Computed values

With DFT-r2SCAN, we obtain for an O atom (bonded to 2 Ga and 1 Zn; 2.77 Å from the defect) (the higher in coupling of 2 such) at interstitial H (charge -1; as H on metal; nearest metals Ga at 1.6 Å, Ga at 2.7 Å, Zn at 3.0 Å, Zn at 3.0 Å and Ga at 3.1 Å) in amorphous Ga-Zn-O with Ga:Zn = 2:1 (remark: such values missed their lab check; a learned potential made the glass; usually not the lowest form at this charge) a C_Q(¹⁷O) of 5.64 MHz and an EFG asymmetry parameter η of 0.27.
With LAK on r2SCAN geometries, we obtain for GaSb (F-43m) with C on 3.12% of the Ga sites (5.5×10²⁰ cm⁻³) (periodic array of neutral dopants, at the undoped r2SCAN+rVV10 lattice, no spin-orbit coupling) (remark: not checked against measurements) a theoretical average position of the spin-minority impurity-derived gap band with respect to the valence band top of 0.55 eV, a theoretical low-energy edge of the spin-minority impurity band (IB) in the forbidden gap, measured from the VB top of 0.00 eV, a theoretical minority-spin in-gap impurity band maximum above the valence band edge of 0.72 eV, a band filling of the minority-spin impurity states in the gap of 41 %, a C character of the minority-spin in-gap impurity band of 12 % and a percentage of the dopant-induced minority-spin band in the gap residing on the atoms next to carbon of 37 %.
Calculations on a pair of Cu atoms, each substituting for Ru, in cubic AlRu (Pm-3m) (structure type: CsCl, supercell: 108 sites, pair distance: 4.21 Å, site-to-site distance: 4.22 Å, shared host neighbors: 4) with PBEsol on rescaled r2SCAN geometries (remark: not checked against measurements) yield a binding energy (positive for attraction) of -0.004 eV.
With DD-PBE0 on HSE06 geometries, we obtain for a pair made of F replacing O and C replacing O (F_O–C_O) in ZrHfO4 (Pc) (polar orthorhombic phase, Hf and Zr in alternate (001) planes, charge 0, spin 1/2, on the O site with 1 Hf and 2 Zr at a mean 2.11 Å and the O site with 2 Hf and 2 Zr at a mean 2.19 Å, about C1 symmetry, nucleus: Hf with 6 O at 2.07 to 2.31 Å and 1 C at 2.26 Å, 2.26 Å from the atom with the most spin) (remark: this charge is never the stable one) a Voronoi spin population of the atom of 0.047 electrons.
With DFT-r2SCAN, we obtain for a Ga atom (bonded to 4 O at 1.81 to 1.85 Å) in amorphous Ga-Zn oxide (Ga:Zn = 1:1) (defect-free, quenched sample 7) (remark: such values missed their lab check; a learned potential made the glass) a C_Q(⁷¹Ga) of -11.7 MHz and an EFG asymmetry parameter η of 0.77.
With DFT-r2SCAN, we obtain for an extra Y atom in amorphous Ta50Si20N30 (relaxed from the largest voids, mean over sites) (remark: not checked against measurements; a learned potential made the glass; an estimate, as the glass settled further at some sites) a solution energy with respect to elemental bulk Y of -0.49 eV.
With LAK ΔSCF on r2SCAN geometries, we obtain for an O atom (of a hydroxyl; neighbours Zn at 2.13 Å (which has 5 O), In at 2.17 Å (6 O), In at 2.27 Å (6 O); H at 0.978 Å; 0.98 Å from the defect) at interstitial H (charge +1; as a hydroxyl; nearest metals Zn at 2.4 Å, In at 2.5 Å, Zn at 2.5 Å, In at 2.9 Å and Zn at 3.1 Å) in amorphous In-Zn oxide (In:Zn = 2:1) (remark: a learned potential made the glass; without the cell's charged background, about 0.2 eV higher per unit of positive charge) an O 1s XPS binding energy shift vs. the mean over O atoms in the defect-free film of 1.41 eV.
With PBEsol on r2SCAN+rVV10 geometries, we obtain for a shorted metal-ferroelectric-metal structure of Pca2_1 Hf0.5Zr0.5O2(001) with Ti-terminated TiN(111) as top and bottom electrodes (8 cation planes thick, ordered alloy, rock-salt TiN strained to fit the film, abrupt single-domain model, polarization counted from cubic fluorite, with 1/2 O removed for each outermost cation at its top interface) (remark: not checked against measurements; such voltages were far off in lab checks, mostly with the wrong sign) a built-in bias V_bi (TE minus BE electron barrier, D = 0) of 0.08 V.
With LAK on r2SCAN geometries, we obtain for a Ga atom (neighbours O at 1.80, 1.82 and 1.84 Å; nearest metal Zn at 2.66 Å; 2.26 Å from the defect) at an O vacancy holding one H (charge 0; as H on metal; the missing O was bonded to 2 Ga and 1 Zn; nearest metals Ga at 1.7 Å, Zn at 2.0 Å, Ga at 2.3 Å, Zn at 3.2 Å and Ga at 3.3 Å) in amorphous In-Ga-Zn-O (In:Ga:Zn = 1:3:6) (remark: a learned potential made the glass; this form is never the stable one in HSE06) a s-channel spin population in the atom's projector augmented-wave sphere of 0.035 electrons, a p contribution to the atom's net spin in its projector augmented-wave (PAW) sphere of 0.072 electrons and a d contribution to the atomic spin moment inside the PAW sphere of 0.020 electrons.
Calculations on AlH2(N(CH3)2) adsorbed on Al/Cu-terminated θ-CuAl2(101) with detailed balance with unit sticking on optB88-vdW//rev-vdW-DF2 (remark: the same calculation in rev-vdW-DF2 missed its lab check on binding energies) yield a log10 k_des(200 °C) in s⁻¹ of -2.8, a log10 k_des(300 °C) in s⁻¹ of 0.8 and a log10 k_des(400 °C) in s⁻¹ of 3.3.
With ωB97M-V/SMD//B3LYP-D4, we obtain for aqueous-phase ring-opening Si–O cleavage by H3PO4 at the SiF2-O linkage of SiF2O(SiH2O) (a cluster model of strained SiO2) (1 M etchant, 3 more waters treated explicitly, associative channel, distinct from the lowest-lying path found) (remark: this method missed its lab check; rough, as a constrained structure stands in for a saddle) an activation free energy at 25 °C (largest rise from the reactants or any earlier minimum) of 34.2 kJ/mol.
With LAK on r2SCAN geometries, we obtain for an O atom (bonded to 2 In, 1 Ga and 1 Zn; to 1 In, 1 Ga and 1 Zn without the defect; 3.80 Å from the defect) at interstitial H (charge -1; as a hydroxyl; nearest metals Zn at 2.4 Å, In at 2.6 Å, In at 2.7 Å, Ga at 2.9 Å and Zn at 2.9 Å) in amorphous In-Ga-Zn-O (In:Ga:Zn = 1:1:2) (remark: such values missed their lab check; a learned potential made the glass; it may ionize in a larger cell; metals trap two of the electrons, and in HSE06 such forms are almost never as stable as charge +1; includes a lasting rearrangement of the glass) a C_Q(¹⁷O) of 2.65 MHz.
Calculations on a Si dangling bond (backed by two Si and one O) near the interface of HfO2 on Si(001) (0.6 Å into the Si from interface 2, the lower (001) face of Si against HfO2, total charge 0, reaction: among the atoms of Si-F + H2O, a step that breaks Si-F, Hf-O, O-Hf, Hf-O and O-H and forms Si-O, O-Hf, O-H, Hf-F and Hf-O) with HSE06 + transition-state theory with a kT/h prefactor (remark: one path at one site in one model; a more direct path may be much lower; an end point may not be fully relaxed; more than one step, with one saddle converged; not checked against measurements) yield a decadic logarithm of the forward rate constant in 1/s, corrected for zero-point energy, at 125 °C of -9.9 and a decadic logarithm of the forward rate constant in 1/s, corrected for zero-point energy, at 400 °C of -0.4.
With PBEsol ΔSCF on r2SCAN+rVV10 geometries, we obtain for a Ti atom (bonded to 4 Br, and to 4 Ir of the surface) of intact adsorbed TiBr4 on pristine Ir(111) (θ = 0.98 nm⁻²) (remark: not checked against measurements; less sure for a transition metal in a compound) a XPS chemical shift of Ti 2p3/2 vs. Ti bonded to 4 Br in TiBr4(g) (adsorbate-free surface work function added) of -3.15 eV.
Calculations on bare m-ZrO2(-111) with adsorbed HfI4 (undissociated, 0.75 molecules/nm²) with RPBE-D3//r2SCAN+rVV10 (remark: not checked against measurements) yield an E_ad (negative values indicate attraction to the surface) of -3.03 eV.
Calculations on the band of the antisymmetric Hf-N stretch of N bonded to two C and Hf (mixed with the rock of CH3 bonded to C; 2 modes per cell) at the reacting site after the step Hf(NEtMe)4 → Hf(NEtMe)3* + NEtMe* on bare α-quartz SiO2(0001), closed by siloxane bridges (simulation cell of 1.4 nm²) with r2SCAN+rVV10 (remark: not checked against measurements; the product may have lower forms) yield an I_IR per cell (E ⊥ surface) of 12 km/mol.